* La2FeRhGe4 (space group Amm2), +0.75% biaxial strain in the (010) plane: r2SCAN lattice parameter a 4.212 Å, b lattice parameter 4.236 Å, c 18.04 Å, volumetric mass density 7.499 g/cc, average nearest-neighbor distance ⟨dNN⟩ 2.634 Å, smallest first-neighbour distance of lanthanum 3.233 Å
* SnTa2TiO8 (space group P2/m), under 7.5 GPa pressure: HSE06 net magnetization 0.17 Bohr magnetons per atom